DFT results

[r²SCAN] Rb2SrCd2O4 [C2/m, #12]: calculated density = 5.067 g cm⁻³, avg. NN distance rNN = 2.319 Å, unit-cell parameter a = 13.12 Å, unit-cell parameter b = 3.798 Å, cell length c = 9.303 Å, conventional-cell β = 129.3 degrees
[r²SCAN] Ge6S2SeTe3 [C2/m, #12]: calculated density = 5.675 g cm⁻³, avg. NN distance rNN = 2.800 Å, unit-cell parameter a = 7.029 Å, unit-cell parameter b = 12.17 Å, cell length c = 6.984 Å, conventional-cell β = 109.6 degrees
[r²SCAN] SrPt2ZnMg [I-4m2]: calculated density = 9.205 g cm⁻³, avg. NN distance rNN = 2.751 Å, unit-cell parameter a = 4.197 Å, cell length c = 11.62 Å, ⟨d⟩ from the Mg site to its 8 NNs = 2.797 Å
[HSE06] AgAuAl2S4 [I-4, #82]: calculated density = 4.783 g cm⁻³, avg. NN distance rNN = 2.334 Å, unit-cell parameter a = 5.677 Å, cell length c = 10.49 Å, mean nearest-neighbour (NN) distance of silver for a coordination number of 4 = 2.563 Å, mean nearest-neighbour (NN) distance of gold for a coordination number of 4 = 2.536 Å
[r2SCAN+D3(BJ)] 1T-TaS2: calculated density = 7.022 g cm⁻³, avg. NN distance rNN = 2.464 Å, unit-cell parameter a = 3.362 Å, cell length c = 5.920 Å, ⟨d⟩ from the S site to its 3 NNs = 2.464 Å [experiment: density = 7.16 g/cm³ (1s, x-ray), a = 3.36, c = 5.9 Å (1T, 298 K, powder X-ray diffraction)]
[PBEsol] LaSiAl [P63/mmc, #194]: calculated density = 4.824 g cm⁻³, avg. NN distance rNN = 2.712 Å, unit-cell parameter a = 4.224 Å, cell length c = 8.644 Å, ⟨d⟩ from the Si site to its 3 NNs = 2.439 Å
[r²SCAN] Sc2Ge [P4/nmm]: calculated density = 4.362 g cm⁻³, avg. NN distance rNN = 2.824 Å, unit-cell parameter a = 4.073 Å, cell length c = 7.461 Å, average distance from the Sc site to the atoms in its nearest-neighbour shell = 2.892 Å
[HSE06+D3] bcc SF6 [Im-3m], at 4 GPa: calculated density = 2.986 g cm⁻³, avg. NN distance rNN = 1.556 Å, min. S–1NN distance = 1.556 Å, largest S–ligand distance in the first coordination shell = 1.556 Å [experiment: SF6 (phase not stated) at ambient pressure: density = 2.863 g/cm³ (77.95 K)]
[r²SCAN] V2MnFeRu4 [I4/mmm, #139]: calculated density = 9.620 g cm⁻³, avg. NN distance rNN = 2.586 Å, unit-cell parameter a = 5.933 Å, cell length c = 6.051 Å, ⟨d⟩ from the V site to its 8 NNs = 2.586 Å
[r²SCAN] Ti2MoAl2 [Amm2, #38]: calculated density = 5.130 g cm⁻³, avg. NN distance rNN = 2.644 Å, unit-cell parameter a = 2.703 Å, unit-cell parameter b = 4.384 Å, cell length c = 13.42 Å, ⟨d⟩ from the Mo site to its 11 NNs = 2.768 Å
[r²SCAN] Cu5ZnAl2 [Cmmm, #65]: calculated density = 7.330 g cm⁻³, avg. NN distance rNN = 2.494 Å, unit-cell parameter a = 6.370 Å, unit-cell parameter b = 7.855 Å, cell length c = 3.958 Å, ⟨d⟩ from the Cu site to its 12 NNs = 2.621 Å
[rVV10] Sn3STe5 [P3m1, #156]: calculated density = 6.123 g cm⁻³, avg. NN distance rNN = 3.035 Å, unit-cell parameter a = 4.352 Å, cell length c = 16.96 Å, average distance from the Sn site to the atoms in its nearest-neighbour shell = 3.047 Å
[r²SCAN] LiBa2AgAs2 [P-6m2, #187]: calculated density = 5.417 g cm⁻³, avg. NN distance rNN = 2.938 Å, unit-cell parameter a = 4.623 Å, cell length c = 8.930 Å, ⟨d⟩ from the As site to its 3 NNs = 2.669 Å
[PBEsol] Nb3VP4 [P3m1, #156]: calculated density = 6.202 g cm⁻³, avg. NN distance rNN = 2.445 Å, unit-cell parameter a = 3.421 Å, cell length c = 11.98 Å, ⟨d⟩ from the Nb site to its 6 NNs = 2.515 Å
[HSE06] ordered Sn0.125Ge0.125Si0.75 [Cm, #8]: calculated density = 3.397 g cm⁻³, avg. NN distance rNN = 2.384 Å, unit-cell parameter a = 13.14 Å, unit-cell parameter b = 3.961 Å, cell length c = 6.863 Å, conventional-cell β = 99.85 degrees
[r²SCAN] Cd3In [Pm-3m]: calculated density = 8.269 g cm⁻³, avg. NN distance rNN = 3.178 Å, unit-cell parameter a = 4.494 Å, ⟨d⟩ from the Cd site to its 12 NNs = 3.178 Å